Computed values

Task: estimate the DFT (r2SCAN) result for Cu on Ga's site in CuAu-I ordered InGaAs2 (P-4m2) (In and Ga in alternate (001) planes (the real alloy is mostly random), charge -2, atom: As with 1 Cu at 2.39 Å, 1 Ga at 2.44 Å and 2 In at 2.59 Å, 2.4 Å from the defect).
Answer: ground-state partial charge on arsenic from Bader analysis -0.62 e and defect-induced change in the Bader charge on arsenic 0.07 e

Task: estimate the r2SCAN (VASP) result for arsenic on a gallium site at an antiphase domain boundary lying on (110) in gallium arsenide (GaAs) (F-43m) (after shear displacement parallel to the boundary plane, starting from the ideal structure, defect charge q = 0).
Answer: Q_Bader(As), site nearest the fault plane -0.2 e, d_min(As–As) at the site nearest the fault plane 2.441 Å, off-site shift Δr(As) at the site closest to the fault 1.28 Å, Bader charge of As far from the fault 0.2 e, nearest-neighbor As–As distance far from the fault 2.599 Å and off-center displacement of As far from the fault 0.00 Å

Q: What does DFT (r2SCAN) give for arsenic on an indium site at an antiphase domain boundary lying on (110) in indium phosphide (InP) (F-43m) (after shear displacement parallel to the boundary plane, starting from the ideal structure, defect charge q = 0)?
A: The Q_Bader(As), site nearest the fault plane is 0.08 e, the nearest-neighbour distance of As at the site closest to the fault plane is 2.416 Å, the Bader charge of As far from the fault is 0.41 e, the As nearest-neighbour distance far from the fault plane is 2.521 Å and the V_rel (far from the fault) is 0.3 Å³.